{"compound": "(001) Ti4In2C surface", "space_group": "No. 141", "system": "6.4 Å film", "method": "DFT (LDA)", "E_vac − EF [eV]": 4.1}
{"compound": "(100) SrIr2SnSb surface", "space_group": "No. 129", "system": "6.6 Å film", "method": "DFT-r2SCAN", "E_vac − EF [eV]": 3.8}
{"compound": "(110) LaYGa2 surface", "space_group": "No. 123", "system": "15.3 Å film", "method": "DFT-PBEsol", "E_vac − EF [eV]": 3.2}
{"compound": "(010) MgY3Ir3Zn2 surface", "space_group": "No. 38", "system": "18.3 Å film", "method": "DFT-HSE06", "E_vac − EF [eV]": 2.9}
{"compound": "(010) molybdenum diarsenide surface", "space_group": "No. 12", "system": "8.2 Å film", "method": "DFT-PBEsol", "E_vac − EF [eV]": 4.7}
{"compound": "(11-20) dicobalt nitride surface", "space_group": "No. 162", "system": "4.6 Å film", "method": "DFT-PBEsol", "E_vac − EF [eV]": 4.5}
{"compound": "Pt4Ni4Ga", "system": "(100) film, about 8 Å thick (on the ordered crystal's own axes), with Au for the outermost Ni", "method": "DFT (LDA)", "E_vac − EF [eV]": 5.3}
{"compound": "(100) Fe2CoPt surface", "space_group": "No. 119", "system": "5.4 Å film", "method": "DFT-r2SCAN", "E_vac − EF [eV]": 4.5}